First-principles data

Crystal & Space group & Case & Theory & Remark & Result \\
\hline
gas-phase reaction (CH3)3CNH2 → CH3C(CH3)NH2 + CH3 & - & - & a collision-limit estimate on r²SCAN-D4//PBE0-D3(BJ) with Lindemann falloff & not checked against measurements & log k upper limit (base 10, k in s⁻¹) at 300 °C and 100 Pa N2 -8.0 \\
clean (001)-oriented C54 TiSi2 surface & - & Hf atom (bonded to 4 I, and to 2 Si and 2 Ti of the surface) of intact adsorbed HfI4, adsorbate coverage of 0.64 per nm² & RPBE ΔSCF on r²SCAN+rVV10 geometries & not checked against measurements; the thin slab distorts; the surface is metastable, as it has a lower form; less sure for a transition metal in a compound & shift in Hf 4f7/2 core ionisation energy (binding energy plus adsorbate-free surface work function) relative to hafnium attached to 4 I in HfI4 gas -4.19 eV \\
Al-terminated fluorite PtAl2(111) with a flat, clean surface & - & as-cut d_12 = 0.85 Å, second layer (Pt), 1x1 surface unit cell & r2SCAN & not checked against measurements & share of reflected electrons that change band 0.33 \\
Au adatom on Au-terminated fluorite AuAl2(100) & - & bulk-terminated, minimum-surface-energy termination & RPBE & the same calculation in r2SCAN missed its lab check on pure metals' adatoms; its lowest form is Al vacancy plus Al adatom plus Au adatom; this ideal face wouldn't be stable in equilibrium & activation energy for migration 0.84 eV; migration barrier counted from the lowest metastable state on its path 0.78 eV \\
gas-phase dissociative ionization e⁻ + GeMeCl2 → GeCl2⁺ + CH3 + 2 e⁻ & - & - & B2GP-PLYP-D3(BJ)//ωB97X-D3(BJ) & not checked against measurements & 0 K thermochemical threshold energy 11.32 eV \\
IrH(PF3)4* → IrH(PF3)3* + PF3* on Ir(111) & - & - & RPBE//rev-vdW-DF2 & no saddle, as the path falls straight to the products; further bonds break past the saddle & highest energy on the proposed pathway, relative to the vapor-phase reactant 1.49 eV \\
the reaction CH2C(CH2)NC(CH3)NCCH2* → CH3C(N)NC(CH2)CH2* + CH2C* on Ni-terminated δ-Ni2Si(100) (axes b < a < c) & - & - & harmonic transition-state theory on optB88-vdW//rev-vdW-DF2 & the same calculation in rev-vdW-DF2 missed its lab check on barriers & lg(k_fwd/s⁻¹) at 200 °C 0.1; lg(k_fwd/s⁻¹) at 300 °C 2.5; lg(k_fwd/s⁻¹) at 400 °C 4.2; lg(k_rev/s⁻¹) at 300 °C, site-normalised, unit coverages 1.0 \\
SiO2 on the basal planes of 4H-SiC & - & Si atom (bonded to 4 O at 1.60 to 1.64 Å; 4.7 Å into the amorphous SiO2 from the interface at the C face (000-1) of 4H-SiC) in a stack & PBEsol ΔSCF on HSE06 geometries & atoms' shifts narrowly missed their lab check; one small model of the interface; the frozen core made Si's shifts 12% too large in test molecules; includes this model's interface dipole & ΔE_B(Si 2p) referenced to the average line position inside the 4H-SiC layer 2.38 eV; initial-state term of ΔE_B(Si 2p) relative to the mean E_B inside the 4H-SiC 0.83 eV; ΔBE(Si 2p) from final-state screening (vs. 4H-SiC interior average) 1.55 eV \\
RhH(CO)3* → RhH(CO)2* + CO* on Rh(111) & - & - & r²SCAN+rVV10//rev-vdW-DF2 & the same calculation in rev-vdW-DF2 missed its lab check; the slab's lower magnetic state isn't used & forward barrier E_a,fwd, referenced to the adsorbed reactant 0.23 eV \\
EtOH adsorbed on chlorinated rutile TiO2(110), with 2.6 terminal Cl and 2.6 bridging Cl per nm² & - & molecular adsorption, coverage 0.87 nm⁻² & r²SCAN+rVV10 & not checked against measurements; depends on the slab's thickness & adsorption energy (negative if bound) -1.62 eV \\
single gas-phase pair of neutral Ni and Pt atoms & - & lowest unrestricted SCF solution located & scalar-relativistic Hartree-Fock & unlike r2SCAN's & net unpaired electron count at an internuclear distance of 1.5 Å 4 \\
wurtzite GaN & P63mc & Mg on Ga's site next to O on N's site, charge 0 & r2SCAN & such values missed their lab check, which had only other elements & initial-state Ga 2p BE shift vs. the perfect crystal (avg. of 3 atoms, 2.5 Å from defect center) 0.44 eV; initial-state Ga 2p BE shift vs. the perfect crystal (avg. of 2 atoms, 3.3 Å from defect center) -0.15 eV; initial-state Ga 2p BE shift vs. the perfect crystal (avg. of 2 atoms, 4.1 Å from defect center) -0.20 eV \\
amorphous Si4O5N2 & - & one Cl2 molecule & transition-state theory on PBE0-D3(BJ) on r²SCAN+rVV10 geometries & not checked against measurements; a learned potential made the glass; for the intact gas, which may also react with the glass; uncertain by an order of magnitude or more; a real film may be far more permeable & 5-cell median of log₁₀ permeability at 25 °C in the dilute limit, with permeability in mol·m/(m²·s·Pa) -60.9; 5-cell median of log₁₀ permeability at 200 °C in the dilute limit, with permeability in mol·m/(m²·s·Pa) -44.5; 5-cell median of log₁₀ permeability at 400 °C in the dilute limit, with permeability in mol·m/(m²·s·Pa) -36.1; 5-cell median of log₁₀ permeability at 900 °C in the dilute limit, with permeability in mol·m/(m²·s·Pa) -27.6 \\
gas-phase EI fragmentation pathway Mo(C6H6)(CO)2 + e⁻ → [Mo(CO)2]⁺ + C6H6 + 2e⁻ & - & - & r²SCAN-D4//ωB97X-D3(BJ) & not checked against measurements & 0 K thermochemical threshold energy 10.16 eV \\
cubic indium sesquioxide & - & substitutional K on the In site (K_In), -2 charge state on the S6 indium site, excluding phonon scattering by free carriers & HSE06 (partly with r²SCAN force constants) + T-matrix and Boltzmann transport & the same calculation in r2SCAN missed its lab check on dopants that give free carriers; the defect's scattering is probably a little low & lattice thermal conductivity at 300 K for a defect concentration of 1 × 10¹⁷ cm⁻³ 12.8 W m⁻¹ K⁻¹; κ_L at 300 K with 1 × 10¹⁸ defects/cm³ 12.7 W m⁻¹ K⁻¹; 300 K lattice thermal conductivity at a defect density of 1E19 cm-3 12.6 W m⁻¹ K⁻¹; κ_latt(300 K) at a defect concentration of 1×10²⁰ cm⁻³ 11.4 W m⁻¹ K⁻¹; κ_ph (T = 300 K, n_def = 1 × 10²¹ cm⁻³) 7.60 W m⁻¹ K⁻¹ \\
gas-phase reaction CuCp(SMe2) → CuCp + Me2S & - & - & a collision-limit estimate on ωB97M-V//PBE0-D3(BJ) & not checked against measurements & log10 of an upper bound on the high-pressure rate constant in s⁻¹ at 200 °C 0.8; log10 of an upper bound on the high-pressure rate constant in s⁻¹ at 300 °C 3.7; log10 of an upper bound on the high-pressure rate constant in s⁻¹ at 400 °C 5.7 \\